Calculated properties

Mn cluster with 2 atoms on Al(111), lowest form found, unreacted with the surface by GGA-PBEsol (remark: the same calculation in r2SCAN+rVV10 missed its lab check; rests on an intact structure that is metastable against reacting with the surface; its magnetic state differs between methods) -> E_b = [n E_adatom/slab − E_cluster/slab − (n − 1) E_slab]/n 0.37 eV, dissociation energy for loss of one atom as an isolated adatom 0.75 eV, cohesive energy per atom of the adsorbed cluster, including its bonding to the surface, vs. free atoms (positive = bound) 2.89 eV
cluster of 5 Ru atoms on α-cristobalite SiO2(101) with 4.9 surface Cl per nm², lowest form found, unreacted with the surface by r²SCAN+rVV10 (remark: this method missed its lab check; may include a change of the surface itself; rests on an intact structure that is metastable against reacting with the surface; the heaped form may be barely stable, or a saddle) -> E_b = [n E_adatom/slab − E_cluster/slab − (n − 1) E_slab]/n 2.33 eV, dissociation energy for loss of one atom as an isolated adatom 3.24 eV
6-atom Sn cluster on a free-standing MoS2 monolayer with 1/16 of the top-layer S atoms removed, lowest form found, unreacted with the surface by HSE06+D3(BJ)//r²SCAN+rVV10 (remark: the same calculation in r2SCAN+rVV10 missed its lab check; each separated part has a vacancy of its own) -> E_b = [n E_adatom/slab − E_cluster/slab − (n − 1) E_slab]/n -0.71 eV, fragmentation energy into adsorbed clusters of 4 and 2 atoms -0.70 eV
a 4-atom Bi cluster on bare GaAs(110), lowest form found, unreacted with the surface by r²SCAN+rVV10 (remark: this method missed its lab check) -> E_b = [n E_adatom/slab − E_cluster/slab − (n − 1) E_slab]/n 0.80 eV, dissociation energy for loss of one atom as an isolated adatom 1.64 eV, cohesive energy per atom of the adsorbed cluster, including its bonding to the surface, vs. free atoms (positive = bound) 2.57 eV, fragmentation energy into adsorbed clusters of 2 and 2 atoms 1.96 eV
Sb_5 on F-terminated TiN(111), F filling every site of the next N layer, lowest form found, unreacted with the surface by GGA-PBEsol (remark: the same calculation in r2SCAN+rVV10 missed its lab check; rests on an intact structure that is metastable against reacting with the surface; an idealized termination) -> E_b = [n E_adatom/slab − E_cluster/slab − (n − 1) E_slab]/n 2.46 eV, dissociation energy for loss of one atom as an isolated adatom 1.80 eV
a 4-atom Re cluster on monolayer MoSe2, lowest form found, unreacted with the surface by HSE06+D3(BJ)//r²SCAN+rVV10 (remark: the same calculation in r2SCAN+rVV10 missed its lab check; rests on an intact structure that is metastable against reacting with the surface) -> E_b = [n E_adatom/slab − E_cluster/slab − (n − 1) E_slab]/n 2.33 eV, cohesive energy per atom of the adsorbed cluster, including its bonding to the surface, vs. free atoms (positive = bound) 3.57 eV, fragmentation energy into adsorbed clusters of 2 and 2 atoms 3.95 eV
TaC(100)-supported Al_4 cluster (bare support), lowest form found, unreacted with the surface by r²SCAN+rVV10 (remark: this method missed its lab check) -> E_b = [n E_adatom/slab − E_cluster/slab − (n − 1) E_slab]/n 0.32 eV, dissociation energy for loss of one atom as an isolated adatom 0.49 eV, energy per metal atom referenced to the bulk phase of the metal 0.07 eV, cohesive energy per atom of the adsorbed cluster, including its bonding to the surface, vs. free atoms (positive = bound) 3.67 eV, fragmentation energy into adsorbed clusters of 2 and 2 atoms 0.22 eV
a 5-atom Zn cluster on bare Si(100), with buckled dimers (p(2×2)), lowest form found, unreacted with the surface by r²SCAN+rVV10 (remark: this method missed its lab check) -> E_b = [n E_adatom/slab − E_cluster/slab − (n − 1) E_slab]/n 0.27 eV, dissociation energy for loss of one atom as an isolated adatom 0.66 eV, energy per metal atom referenced to the bulk phase of the metal -0.09 eV, cohesive energy per atom of the adsorbed cluster, including its bonding to the surface, vs. free atoms (positive = bound) 1.78 eV, fragmentation energy into adsorbed clusters of 3 and 2 atoms 0.59 eV